Within ωB97M-V//ωB97X-D3(BJ), the gas-phase ion-pair formation e⁻ + GaMe(OMe) → Ga(OMe)⁺ + CH3⁻ + e⁻ (remark: not checked against measurements) is found to have a thermochemical threshold at 0 K of 9.71 eV.

Within B2GP-PLYP-D3(BJ)//ωB97X-D3(BJ), the gas-phase EI fragmentation GeH2FCl + e⁻ → [GeH2F]⁺ + Cl + 2e⁻ (remark: not checked against measurements) is found to have a thermochemical threshold at 0 K of 12.38 eV.

Cu⁻ formation from gaseous Cu(OAc) by electron attachment with loss of neutral OAc was studied in PBE0-D3(BJ)//ωB97X-D3(BJ) (remark: not checked against measurements), where its thermochemical threshold at 0 K equals 2.08 eV.

the gas-phase dissociative ionization e⁻ + ZrCl3(Me-amd) → ZrCl3⁺ + Me-amd + 2 e⁻ (Me-amd: N,N'-dimethylacetamidinato) was studied in ωB97M-V//ωB97X-D3(BJ) (remark: not checked against measurements), where its thermochemical threshold at 0 K equals 12.61 eV.

the process CF3OH(g) + e⁻ → CF3O(g) + H⁺(g) + 2e⁻ (parent molecule: trifluoromethanol) was studied in PBE0-D3(BJ)//ωB97X-D3(BJ), where its thermochemical threshold at 0 K equals 18.49 eV.

Within ωB97M-V//ωB97X-D3(BJ), the gas-phase dissociative electron attachment e⁻ + RuO2Br2 → RuO2Br⁻ + Br (remark: not checked against measurements) is found to have a thermochemical threshold at 0 K of -1.76 eV.

Within B2GP-PLYP-D3(BJ)//ωB97X-D3(BJ), the gas-phase dissociative ionization e⁻ + ZnMe(NMe2) → Zn(NMe2)⁺ + CH3 + 2 e⁻ (remark: not checked against measurements) is found to have a thermochemical threshold at 0 K of 10.41 eV.

Within B2GP-PLYP-D3(BJ)//ωB97X-D3(BJ), the gas-phase dissociative electron attachment e⁻ + AsMe2Ph → AsMePh + CH3⁻ (remark: not checked against measurements) is found to have a thermochemical threshold at 0 K of 2.69 eV.

Within PBE0-D3(BJ)//ωB97X-D3(BJ), the gas-phase ion-pair formation e⁻ + SiF3(NEt2) → SiF2(NEt2)⁺ + F⁻ + e⁻ (remark: not checked against measurements) is found to have a thermochemical threshold at 0 K of 10.51 eV.

Within B2GP-PLYP-D3(BJ)//ωB97X-D3(BJ), the gas-phase dissociative ionization e⁻ + AlMe(NH2)2 → AlMe(NH2) + NH2⁺ + 2 e⁻ (remark: not checked against measurements) is found to have a thermochemical threshold at 0 K of 15.66 eV.

the gas-phase dissociative electron attachment e⁻ + AlMe(NMe2) → AlMe + NMe2⁻ was studied in PBE0-D3(BJ)//ωB97X-D3(BJ) (remark: not checked against measurements), where its thermochemical threshold at 0 K equals 2.01 eV.

Within ωB97M-V//ωB97X-D3(BJ), the gas-phase dissociative ionization e⁻ + AlF3(PMe3) → AlF2(PMe3)⁺ + F + 2 e⁻ (remark: not checked against measurements) is found to have a thermochemical threshold at 0 K of 12.63 eV.

the process RhH(PF3)4(g) + e⁻ → Rh(PF3)4(g) + H⁺(g) + 2e⁻ was studied in PBE0-D3(BJ)//ωB97X-D3(BJ) (remark: not checked against measurements), where its thermochemical threshold at 0 K equals 16.73 eV.

the dissociative attachment process e + MgI(NH2) → I⁻ + Mg(NH2) in the gas phase was studied in PBE0-D3(BJ)//ωB97X-D3(BJ) (remark: not checked against measurements), where its thermochemical threshold at 0 K equals 0.48 eV.

Within r2SCAN-D4//ωB97X-D3(BJ), the gas-phase dissociative ionization e⁻ + AlMe2(acac) → AlMe2⁺ + acac + 2 e⁻ (acac: acetylacetonato) (remark: not checked against measurements) is found to have a thermochemical threshold at 0 K of 12.05 eV.

Within ωB97M-V//ωB97X-D3(BJ), the gas-phase dissociative electron attachment e⁻ + GeHEt2 → GeEt2⁻ + H (remark: not checked against measurements) is found to have a thermochemical threshold at 0 K of 1.69 eV.

the gas-phase dissociative ionization e⁻ + AlH(NEtMe) → Al(NEtMe) + H⁺ + 2 e⁻ was studied in ωB97M-V//ωB97X-D3(BJ) (remark: not checked against measurements), where its thermochemical threshold at 0 K equals 15.06 eV.

Within ωB97M-V//ωB97X-D3(BJ), the PF3⁺ + RuH(PF3)3 + 2e⁻ fragmentation channel of gas-phase RuH(PF3)4 under electron impact (remark: not checked against measurements) is found to have a thermochemical threshold at 0 K of 13.14 eV.

the gas-phase dissociative ionization e⁻ + SiH3(NsBu2) → SiH2(NsBu2) + H⁺ + 2 e⁻ was studied in PBE0-D3(BJ)//ωB97X-D3(BJ) (remark: not checked against measurements), where its thermochemical threshold at 0 K equals 17.19 eV.

Within r2SCAN-D4//ωB97X-D3(BJ), the gas-phase dissociative electron attachment e⁻ + Ni(MeCp)H → NiH⁻ + MeCp (remark: not checked against measurements; a ground state's spin is unsure) is found to have a thermochemical threshold at 0 K of 2.42 eV.

the process YOF(g) + e⁻ → YO(g) + F⁺(g) + 2e⁻ was studied in ωB97M-V//ωB97X-D3(BJ) (remark: not checked against measurements), where its thermochemical threshold at 0 K equals 23.43 eV.

the gas-phase dissociative electron attachment e⁻ + Zr(NMe2)(OH)3 → Zr(NMe2)(OH)2 + OH⁻ was studied in PBE0-D3(BJ)//ωB97X-D3(BJ) (remark: not checked against measurements), where its thermochemical threshold at 0 K equals 3.60 eV.

Within ωB97M-V//ωB97X-D3(BJ), the gas-phase dissociative electron attachment e⁻ + PdCp(OH) → Pd(OH)⁻ + Cp (remark: not checked against measurements; a ground state's spin is unsure) is found to have a thermochemical threshold at 0 K of 0.87 eV.

the gas-phase ion-pair dissociation e⁻ + AlH(PH3) → Al(PH3)⁺ + H⁻ + e⁻ was studied in r2SCAN-D4//ωB97X-D3(BJ) (remark: not checked against measurements), where its thermochemical threshold at 0 K equals 7.80 eV.